Within HSE06 (relaxed in HSE06), F_O in amorphous In-Ga-Zn-O (In:Ga:Zn = 1:3:6) (on a fourfold O site with Ga (1.87, 1.95 Å) and Zn (1.99, 2.33 Å) neighbors in the pristine host, Fermi energy at the conduction band edge, with respect to ½F2 and ½O2) (remark: a learned potential made the glass; not checked against measurements; one site in one model) is found to have a formation energy (charge +1) of -0.23 eV and a formation energy (charge -1) of 0.58 eV.
Within scalar-relativistic Hartree-Fock, an isolated pair of neutral S and Ir atoms (lowest electronic state found, relative to the separate atoms) (remark: not checked against measurements; lacks spin-orbit coupling, which matters here) is found to have an interaction energy (1.6 Å apart) of 5.422 eV, an interaction energy (1.8 Å apart) of 0.190 eV and an interaction energy (2 Å apart) of -1.254 eV.
An interstitial N atom in c-In2O3 (charge +1, spin 1, about C1 symmetry, nucleus: In with 5 O at 2.08 to 2.20 Å and 1 N at 2.25 Å, 2.25 Å from the atom with the most spin) was studied in hybrid DFT (HSE06) (remark: the isotropic part lacks core polarization), where its principal ¹¹⁵In hyperfine value (smallest in size) equals 6.94 MHz, its principal ¹¹⁵In hyperfine value (middle in size) equals 7.93 MHz and its principal ¹¹⁵In hyperfine value (largest in size) equals 39.8 MHz.
Au hopping between interstitial positions in orthorhombic TiSi2 (Fddd) (lattice constants ordered as a < b < c) was studied in DFT (r2SCAN), where its magnetic moment of Au (at the transition state) equals 0.0 μB, its relaxation volume (at the transition state) equals 28.1 Å³, its shortest Au-Si distance (at the transition state) equals 2.29 Å and its shortest Au-Ti distance (at the transition state) equals 2.56 Å.
Within DFT (r2SCAN), CoSi2 (Fm-3m) (fluorite-type structure, under a constant hydrostatic pressure of 8 GPa, in tension along [111], other stresses relaxed, stress and strain counted from the hydrostatic state) (remark: the structure may change to another form before the highest stress; past the first instability in r2SCAN) is found to have a distance between the Si-Si neighbours that the load stretches most (at 25% tensile strain) of 3.086 Å, a distance between the Si-Si neighbours that the load stretches most (at 27.5% tensile strain) of 3.128 Å, a distance between the Si-Si neighbours that the load stretches most (at 30% tensile strain) of 3.172 Å, a distance between the Si-Si neighbours that the load stretches most (at 32.5% tensile strain) of 3.217 Å and a distance between the Si-Si neighbours that the load stretches most (at 35% tensile strain) of 3.258 Å.
Within HISS, H interstitial in amorphous In-Sn-Zn-O (In:Sn:Zn = 3:1:2) (N = 145 atoms, sample 1) (remark: a learned potential made the glass; the activation energy is too high, to judge by measurements) is found to have a long-range migration barrier from the deepest site (charge +1) of 1.27 eV.
Within transition-state theory on optB88-vdW//r²SCAN+rVV10, the reaction O-H* + Hf(NMe2)4 → O-Hf(NMe2)3* + HNMe2 (Hf(NMe2)4 = tetrakis(dimethylamido)hafnium) at a full inhibitor layer of trichloro(propyl)silane (bound by Si(nPr)Cl3 + H* → SiC3H7Cl2* + HCl; 2.5 per nm²) on a-HfO2 with an OH site density of 6.7 sites/nm² (1.19 nm² slab cell, gas phase at 10 Pa) (remark: not checked against measurements; a higher saddle may lie on the way; a surface atom is drawn up, over an unknown barrier; an unconfirmed saddle; one patch of a glass that a learned potential made; other bonds change too; with estimated vibrations) is found to have a log10 of the reverse rate constant in s⁻¹ (250 °C) of -0.1.
An O atom (of a hydroxyl; neighbours Zn at 1.97 Å (which has 4 O), In at 2.12 Å (4 O), In at 2.49 Å (6 O); H at 0.975 Å; 0.97 Å from the defect) at interstitial H (charge +1; as a hydroxyl; nearest metals Zn at 2.4 Å, In at 2.6 Å, In at 2.9 Å, In at 3.1 Å and Ga at 3.2 Å) in amorphous InGaZnO4 with a low mass density of 5.24 g cm⁻³ was studied in LAK on r²SCAN geometries (remark: such values missed their lab check; a learned potential made the glass), where its quadrupole coupling C_Q of ¹⁷O equals -6.67 MHz and its field-gradient asymmetry η equals 0.44.
Within LAK + Boltzmann transport with a constant mean free path, orthorhombic Pd2Tl (Pnma) (r²SCAN geometry, b < a < c setting) (remark: the same calculation in r2SCAN missed its lab check; so anisotropic that a polycrystal's value can lie far from the mean) is found to have an ordinary weak-field Hall coefficient at 295 K (negative if electron-like) (field along a) of 1.24 ×10⁻¹⁰ m³/C, an ordinary weak-field Hall coefficient at 295 K (negative if electron-like) (field along b) of -3.06 ×10⁻¹⁰ m³/C, an ordinary weak-field Hall coefficient at 295 K (negative if electron-like) (field along c) of 4.42 ×10⁻¹⁰ m³/C and an ordinary weak-field Hall coefficient at 295 K (negative if electron-like) (averaged over directions) of 0.869 ×10⁻¹⁰ m³/C.
The reaction Si2Cl6(g) → SiCl3* + SiCl3* (dissociative adsorption) at the two atoms of one dimer (bare Si and bare Si) on otherwise H-terminated Si(001)-(2×1) (2.36 nm² slab cell) was studied in HSE06-D3(BJ)//r²SCAN+rVV10 (remark: not checked against measurements), where its adsorption energy before reaction (negative if bound) equals -0.83 eV and its reaction energy (from the separated reactants to the product) equals -3.36 eV.
The reaction Al-O + H2S → Al-SH + H-O of one molecule with one Al-O bond in amorphous Al2O3 (at one 1.88 Å bond picked for a low transition state and for a low product, with the attacked Al bonded to 5 O, and the leaving O to 3 Al at angles of 94° and 131° to the bond) was studied in r²SCAN on r²SCAN+rVV10 geometries (remark: barely checked against measurements; a learned potential made the glass; other bonds change too; probably about 0.2 eV too low, to judge by coupled cluster on molecules; the search is unsure in glasses with a metal; the attacked bond doesn't fully break; a higher saddle may lie on the way), where its transition-state energy (relative to the free gas and the empty glass) equals 1.21 eV and its activation barrier (from the molecule's lowest state beside the bond) equals 0.31 eV.
an unsupported 2-cation-layer (111) slab cleaved from ferroelectric o-ZrO2 (Pca21) (polar axis along c, clean surfaces) was studied in r²SCAN+rVV10 (remark: the same calculation in HSE06 missed its lab check; the k-mesh can miss a band edge), where its ionisation energy (from the bulk band edge, polarization's positive face) equals 7.07 eV and its ionisation energy (from the bulk band edge, polarization's negative face) equals 7.43 eV.
N on O's site in α-quartz GeO2 (P3121) (charge +1, spin 1, about C1 symmetry, nucleus: Ge with 3 O at 1.71 to 1.73 Å and 1 N at 1.93 Å, 1.93 Å from the atom with the most spin) was studied in hybrid DFT (HSE06) (remark: a lower, rearranged state exists; the isotropic part lacks core polarization), where its principal ⁷³Ge hyperfine value (smallest in size) equals 8.77 MHz, its principal ⁷³Ge hyperfine value (middle in size) equals 9.00 MHz and its principal ⁷³Ge hyperfine value (largest in size) equals 9.80 MHz.
Within hybrid DFT (HSE06), interstitial O near the interface of amorphous HfO2 on amorphous SiO2 (1.8 Å into the amorphous HfO2 from interface 2, bonded to 4 Hf at charge +2, bonded to 2 Hf + 1 Si at charge -2) (remark: one site in one model; includes a wider rearrangement of the stack; the defect moves or rebonds away from this site; not converged with the cell's size; this method missed its lab check) is found to have a transition level above valence band of amorphous HfO2 (+2/0) of 1.31 eV, a transition level below conduction band of amorphous HfO2 (+2/0) of 4.24 eV, a transition level above valence band of amorphous SiO2 (+2/0) of 1.81 eV and a transition level below conduction band of amorphous SiO2 (+2/0) of 5.67 eV.
Within r²SCAN+rVV10//rev-vdW-DF2, the dissociation step *Co(CO)(NO) → *Co(NO) + *CO on the (110) facet of CoAl terminated by both Al and Co (remark: the same calculation in rev-vdW-DF2 missed its lab check; the energy of spin polarization is rev-vdW-DF2's; the slab's lower magnetic state isn't used) is found to have an activation barrier from the adsorbed reactant of 0.48 eV.
Within hybrid DFT (HSE06), an O atom (bonded to 2 Al at 1.82 to 1.90 Å and 2 Ga at 2.15 to 2.22 Å; 1.2 Å into the amorphous Al2O3 from the interface) in a stack of amorphous Al2O3 layer on beta-Ga2O3(-201) (remark: one small model of the interface; the glass has partly ordered) is found to have an intrinsic-atomic-orbital (IAO) charge of O (ground state) of -0.82 e.
Within PBE0-D3(BJ)//ωB97X-D3(BJ), dissociative electron attachment to gas-phase TaO(NH2)2 yielding Ta(NH2)2⁻ + O (remark: not checked against measurements) is found to have a thermochemical threshold energy at 0 K of 7.93 eV.
Within transition-state theory on ωB97M-V//r²SCAN+rVV10, the reaction O-H* + TiI4 → O-TiI3* + HI on a-SiO2 with an OH site density of 4.1 sites/nm² (1.45 nm² slab cell, gas phase at 10 Pa) (remark: not checked against measurements; one patch of a glass that a learned potential made; the slab has a lower form) is found to have a Arrhenius activation energy of desorption of the gaseous product (250 °C) of 0.17 eV and a log10 of the rate constant of desorption of the gaseous product in s⁻¹ (250 °C) of 12.7.
H2 adsorbed on clean NiSi(010) (Pnma setting, b the shortest axis) (1.13 nm² slab cell, gas phase at 10 Pa) was studied in transition-state theory on rev-vdW-DF2//r²SCAN+rVV10 (remark: not checked against measurements; the slab has a lower form), where its log10 of the equilibrium fractional coverage by the intact molecule, ignoring reactions (250 °C) equals -8.9.
CH3C(CH2)C(CH2)(CH3)O adsorbed on the Ru(0001) surface was studied in r²SCAN+rVV10//rev-vdW-DF2 (remark: the same calculation in rev-vdW-DF2 missed its lab check), where its formation energy (against CH4(g), H2O(g) and H2(g)) equals 4.30 eV.
Within B2GP-PLYP-D3(BJ)//ωB97X-D3(BJ), the gas-phase dissociative electron attachment e⁻ + HfCl3(OCH2CF3) → HfCl2(OCH2CF3)⁻ + Cl (remark: not checked against measurements) is found to have a thermochemical threshold energy at 0 K of 4.10 eV.
Within r²SCAN+rVV10, Mo(110) + 1.2 N/nm² (adsorbed on the bare surface) (lateral cell area of 0.84 nm²) (remark: this method missed its lab check on level shifts) is found to have a work function of 4.77 eV and a change in work function from the unmodified surface of 0.11 eV.
Within r²SCAN+rVV10, layered hexagonal (held flat) Al0.75Sc0.25N with Ge on 12.5% of the cation sites and compensating vacancies on 4.17% of the cation sites (stress-free, one quasi-random Al28Sc12Ge6N48 cell) is found to have a mean Bader charge of Al of 2.51 e, a mean Bader charge of Ge of 2.10 e, a mean Bader charge of Sc of 1.89 e and a mean Bader charge of N of -2.20 e.
one manganese atom on an unsupported, defect-free monolayer of 1H-WSe2 was studied in RPBE on r²SCAN+rVV10 geometries (remark: the same calculation in r2SCAN+rVV10 missed its lab check), where its binding energy (at its deepest site, against the free atom, positive if bound) equals -0.09 eV and its energy relative to the free atom (at the transition state for passing through) equals 0.80 eV.